Computed values

Formula  Symmetry  Case  Functional  Remark  Result
Ba3BN3  P4/mmm, no. 123  -  WC  -  calculated lowest direct bandgap 0.422 eV
Hf2MnFeRu4  I4/mmm, no. 139  -  PET-OMat-S (machine-learned potential)  -  lowest zone-center optical phonon frequency (negative if imaginary) 78.31 cm-1
NaAgCdGeO4  I-4, no. 82  -  DFT (r2SCAN)  -  CBM effective mass 0.32 m0
Cu2ZnTiS2Se2  Fmm2, no. 42  -  r2SCAN+rVV10  -  enthalpy of formation -0.82 eV/atom
ordered AlAs0.2Sb0.8  R3m, no. 160  (0001)-plane biaxial strain: -0.8%  DFT (r2SCAN)  without LO-TO splitting  highest Γ-point phonon frequency 364 cm-1
Ge2Sn4Se5Te  P3m1, no. 156  -  SCAN0  -  calculated lowest direct bandgap 1.154 eV
Pb4SnS4Se  R-3m, no. 166  (0001)-plane biaxial strain: +1%  DFT (r2SCAN)  -  strain perpendicular to the (0001) plane -1.034 %
CaYPt2  P4/mmm, no. 123  uniaxial strain ∥ [001]: -0.75%  DFT (PBEsol)  -  lowest zone-center optical phonon frequency (negative if imaginary) 74.64 cm-1
W3S5Te  Cm, no. 8  -  GFN1-xTB (tight binding)  doubtful: it relaxed to a cell whose proportions differ from the given one's by over 8%  lowest zone-center optical phonon frequency (negative if imaginary) 90.46 cm-1
SiGe  R3  at 5 GPa  GAM  -  mean atomic volume 19.0 Å³ per atom
KPtO6I  P312, no. 149  -  DFT (PBEsol)  -  elastic stiffness coefficient c33 46.42 GPa; elastic stiffness coefficient c44 14.65 GPa; Poisson's ratio νH in the Hill approximation 0.295; polycrystalline longitudinal sound velocity 4.139 km s⁻¹; transverse elastic wave velocity in the polycrystal 2.232 km s⁻¹; θD from the mean sound velocity 297.0 K
Au2Sn  I4/mmm, no. 139  -  DFT (PBEsol)  -  enthalpy of formation -0.12 eV/atom
BaPbO3  R-3, no. 148  -  AK13  -  orientationally averaged electronic relative permittivity εr,∞ 4.268; mean long-wavelength refractive index 2.066; refractive index difference ne − no -0.177
SrCuInS3  Cmcm, no. 63  -  MACE-MPA-0 (machine-learned potential)  -  Voigt–Reuss–Hill shear modulus 13.19 GPa; Hill Young's modulus EH 36.41 GPa; Poisson's ratio νH in the Hill approximation 0.380; polycrystalline longitudinal sound velocity 3.799 km s⁻¹; transverse elastic wave velocity in the polycrystal 1.672 km s⁻¹; θD from the mean sound velocity 202.9 K
Cs2H4AsP  Imm2, no. 44  -  r2SCAN-L  -  mean atomic volume 22.7 Å³ per atom
Mg2Sb2O7  C2/m, no. 12  -  SCAN+rVV10  -  calculated VBM–CBM gap 2.81 eV